formula  space group  system  functional  remark  result
unsupported (100) nanosheet comprising 8 cationic layers of t-ZrO2 (P42/nmc)  -  Miller indices based on a 3.6 × 3.6 × 5.2 Å unit cell, replacement of 3 O with 2 N, 1 such per 37 Å² cell on each surface  r2SCAN+rVV10  not checked against measurements  bulk energy difference ΔE, parent phase minus monoclinic (P21/c) phase 60.9 meV per cation
amorphous In-Ga oxide (In:Ga = 1:1)  -  In atom (with a share of the trapped electrons; neighbours O at 2.15, 2.24, 2.24, 2.30 and 2.44 Å; nearest metal Ga at 2.68 Å; 2.86 Å from the defect) at interstitial H (charge -1; as a hydroxyl; nearest metals Ga at 2.4 Å, Ga at 2.5 Å, Ga at 2.5 Å, Ga at 2.8 Å and In at 2.9 Å)  HSE06 on r2SCAN geometries  such values missed their lab check, which had only other elements; a learned potential made the glass; it may ionize in a larger cell; metals trap two of the electrons, and in HSE06 such forms are almost never as stable as charge +1; includes a lasting rearrangement of the glass  C_Q (e²qQ/h) of ¹¹⁵In -324 MHz; η_Q 0.71
bis(hexafluoroacetylacetonato)copper adsorbed on α-cristobalite SiO2(101) with 4.9 single silanols per nm²  -  0.61 intact molecules per nm²  r2SCAN+rVV10  -  shortest adsorbate–surface Cu–O distance 2.37 Å; length of the shortest O-H···F H-bond, measured from the surface H atom to the acceptor 2.17 Å; largest change in copper-oxygen bond length on adsorption 0.034 Å; largest change in carbon-fluorine bond length on adsorption 0.016 Å
cubic boron arsenide  -  O_{As} center  r2SCAN with HSE06 band edges  this method missed its lab check on levels  zero-phonon energy for hole capture at a centre of charge -1 1.12 eV; lattice relaxation energy for hole capture by the -1 charge state 0.14 eV; average vibrational quantum for hole capture by a center of charge -1 59 meV; Huang–Rhys factor S (lower bound, hole capture, q = -1) 2.4; classical barrier ΔE_b for non-radiative hole capture in the -1 charge state 1.67 eV; emission linewidth at 300 K for hole capture by the -1 charge state 0.24 eV
F atom elimination from PbF2 upon gas-phase electron capture to leave the PbF⁻ anion  -  -  CCSD(T)//ωB97X-D3(BJ)  not checked against measurements  minimum energy thermochemically required for the reaction at 0 K 3.50 eV
diamond cubic silicon  -  (Ga_{Si} + Sn_{Si}) complex, charge 0, spin 1/2, about C3v symmetry, nucleus: Si with 4 Si at 2.35 to 2.36 Å, 5.94 Å from the atom with the most spin, mean of 3 alike  HSE06  probably depends on the cell's size; the isotropic part lacks core polarization  isotropic hyperfine interaction with the ²⁹Si nucleus -3.09 MHz; anisotropic HF interaction constant b for ²⁹Si (defined by A∥ = a + 2b) -1.78 MHz
Sn2Y  Cmcm  at the r2SCAN equilibrium geometry, lattice constants ordered c < a < b  PBEsol + Boltzmann transport with a constant mean free path  not checked against measurements  transverse ordinary magnetoresistance Δρ/ρ_0 (three-axis mean, B × mean free path = 100 T·nm) 2.0 %; transverse ordinary magnetoresistance Δρ/ρ_0 (three-axis mean, B × mean free path = 1000 T·nm) 46 %; longitudinal orbital MR (three-axis average, field × mean free path = 100 T nm) 1.1 %; longitudinal orbital MR (three-axis average, field × mean free path = 1000 T nm) 22 %
reaction Hf(HN(CH3)2)(N(CH3)2)2(NH)* → Hf(N(CH3)2)2(NH)* + HN(CH3)2* on Hf/N-terminated HfN(100)  -  -  harmonic transition-state theory on r2SCAN+rVV10//rev-vdW-DF2  the same calculation in rev-vdW-DF2 missed its lab check on barriers; the program warned about an electronic state  log10 of the forward rate constant in s⁻¹ at 200 °C 0.6; log10 of the forward rate constant in s⁻¹ at 300 °C 2.7; log10 of the forward rate constant in s⁻¹ at 400 °C 4.2; 300 °C reverse rate constant per site at unit coverages, log10(k/s⁻¹) 2.2